Calculated properties

DD-RSH-CAM predicts that F-site O in CuSrLiF<sub>6</sub> (P312, trigonal) (sublattice concentration 1/18) has a computed HOMO-LUMO gap of 7.455 eV, a total magnetic moment per cell of 7 μ_B and a maximum local spin moment of 1.620 μ_B.
DFT (r2SCAN) predicts that a (001)-oriented IrK<sub>2</sub>Br<sub>6</sub> surface (C2/m, monoclinic) (film 17.8 angstroms in thickness) has an average DOS within approximately ±0.2 eV of the Fermi level of 0.505 states/eV per atom, a spin polarization near E<sub>F</sub> of -87.15 % and a maximum local spin moment of 0.577 μ_B.
SOGGA predicts that the (11-20) surface of LaHfGe3 (P63/mmc) (12.8 Å film) (remark: doubtful: it includes the strain energy of another functional's geometry) has an E<sub>surf</sub> of 1.48 J m-2.
vdW-DF2 gives the (100) surface of AuCu2NiSn2 (C2/m) (6.5 Å film) (remark: doubtful: it includes the strain energy of another functional's geometry) an E<sub>surf</sub> of 0.38 J m-2.